Simulation summary

cubic F6NaRbSi (F-43m) | PBE | volume per atom: 16 Å³/atom
rock-salt AgF (Fm-3m) | PBE | enthalpy of formation: -0.9 eV per atom [expt.: formation enthalpy = -202.92 kJ/mol (298 K)]
orthorhombic AlBNi (Pnma) | PBE | total magnetic moment per atom: 0.0 μ_B/atom
B2 CdSc (Pm-3m), (111) face | r2SCAN | surface energy γ: 1.4 J/m²
orthorhombic Ba3O9Tc2Ti (Amm2) | r2SCAN+U | volume per atom: 13 Å³/atom
hexagonal As4ClNaO6 (P6/mmm) | r2SCAN+rVV10 | calculated smallest direct gap: 3.99 eV
cubic Fe6GaMn (Fm-3m) | r2SCAN | maximum local magnetic moment: 3.80 Bohr magnetons | magnetic polarization J: 1.24 T | unsigned degree of spin polarisation at E_F: 68 % | energetic preference for ferromagnetism over the lowest-lying alternative ordering: -30.4 meV per magnetic atom
monoclinic CrFeH2O4 (Cc) | r2SCAN+U | volume per atom: 8 Å³/atom
NiZnSb2 (P-3m1) | r2SCAN | volume per atom: 20 Å³/atom
monoclinic cadmium pyrosulfate (P21/c) | r2SCANh | enthalpy of formation: -1.4 eV per atom
trigonal As5BiSi4 (P-3m1) | r2SCAN+rVV10 | total magnetic moment per atom: 0.0 μ_B/atom
tetragonal Mg2Pt (I4/mcm) | r2SCAN | total magnetic moment per atom: 0.0 μ_B/atom